Q: What does r²SCAN give for Rb2LaYO4 in P2/m?
A: The V/N is 18.4 Å³ per atom.